Within HSE06, ordered Ac2Te0.5Se0.5S2 [P21/m] is found to have a computed minimum direct band gap of 1.35 eV and a bandgap calculated with spin–orbit coupling (SOC) of 1.24 eV.
Sr2Sc2O5 [C2/m] was studied in HSE06, where its computed minimum direct band gap equals 5.29 eV.
Within HSE06, benitoite-type TlGe3TaO9 is found to have a computed minimum direct band gap of 5.36 eV.
Within HSE06, MgAl28O42 [P3] is found to have a computed minimum direct band gap of 4.44 eV.
SrLaAlTiO6 [P4bm] was studied in r²SCAN, where its computed minimum direct band gap equals 2.31 eV.
GdZn3N16H32SeCl7 [Pm] was studied in HSE06, where its computed minimum direct band gap equals 4.43 eV.
Within r²SCAN, MgP2 [Pna21] is found to have a computed minimum direct band gap of 1.79 eV.
Within HSE06, half-Heusler YPdSb [F-43m] is found to have a computed minimum direct band gap of 1.31 eV and a bandgap calculated with spin–orbit coupling (SOC) of 0.33 eV.
tetragonal niobium oxyphosphate was studied in HSE06, where its computed minimum direct band gap equals 5.20 eV and its bandgap calculated with spin–orbit coupling (SOC) equals 4.96 eV.
Within HSE06, YAsO3 [Pnma] is found to have a computed minimum direct band gap of 4.24 eV, a D_calc of 5.10 g/cc and a formation energy with respect to competing phases of 85 meV atom⁻¹.
SrLaPrCo2ThO8 [P4bm] was studied in HSE06 (remark: 4f levels left out), where its computed minimum direct band gap equals 3.44 eV.
ruthenium sesquisilicide [Pca21] was studied in HSE06, where its computed minimum direct band gap equals 1.08 eV and its bandgap calculated with spin–orbit coupling (SOC) equals 1.07 eV. As measured, Ru2Si3 (orthorhombic, Pbcn) has a band gap of 1.04 eV (single crystal) and a band gap of 0.7 eV (resistivity vs temperature).
Within HSE06, HgNiF6 [R-3] is found to have a computed minimum direct band gap of 3.40 eV and a bandgap calculated with spin–orbit coupling (SOC) of 3.31 eV.
Within HSE06, SiSeS [P21/c] is found to have a computed minimum direct band gap of 3.57 eV and a bandgap calculated with spin–orbit coupling (SOC) of 3.51 eV.
Ba2PI [R-3m] was studied in HSE06, where its computed minimum direct band gap equals 1.91 eV.
Within r²SCAN, NaInS2 [R-3m] is found to have a computed minimum direct band gap of 2.52 eV and a bandgap calculated with spin–orbit coupling (SOC) of 2.31 eV. Measurements on NaInS2 (R-3m) find a band gap of 2.3 eV.
Within r2SCAN+rVV10, BeGa2GeAs4 [I-4] is found to have a computed minimum direct band gap of 1.10 eV.
BaCuAl3N4 [P-1] was studied in HSE06, where its computed minimum direct band gap equals 3.15 eV, its bandgap calculated with spin–orbit coupling (SOC) equals 2.85 eV, its D_calc equals 5.14 g/cc and its formation energy with respect to competing phases equals 172 meV atom⁻¹.
Within HSE06, CdZn(NH2)F3 [Pmn21] is found to have a computed minimum direct band gap of 4.61 eV, a bandgap calculated with spin–orbit coupling (SOC) of 4.45 eV, a D_calc of 3.94 g/cc and a formation energy with respect to competing phases of 32 meV atom⁻¹.
Si5O4N4 [Pmn21] was studied in HSE06, where its computed minimum direct band gap equals 6.31 eV.
In2Ga4S9 [P-4n2] was studied in HSE06, where its computed minimum direct band gap equals 2.66 eV and its bandgap calculated with spin–orbit coupling (SOC) equals 2.60 eV.
Na4Si3B3O12I [P-43n] was studied in HSE06, where its computed minimum direct band gap equals 6.34 eV.
Within HSE06, Lu2S3 [C2/m] is found to have a computed minimum direct band gap of 3.11 eV and a bandgap calculated with spin–orbit coupling (SOC) of 2.70 eV. When Lu2S3 (corundum, R-3c) is measured, the band gap is 3.18 eV.
barium tungstate-II was studied in HSE06, where its computed minimum direct band gap equals 5.31 eV, its bandgap calculated with spin–orbit coupling (SOC) equals 5.29 eV, its D_calc equals 7.00 g/cc and its formation energy with respect to competing phases equals 53 meV atom⁻¹. As measured, BaWO4 (tetragonal, I41/a) has a density of 6.4 g/cm³.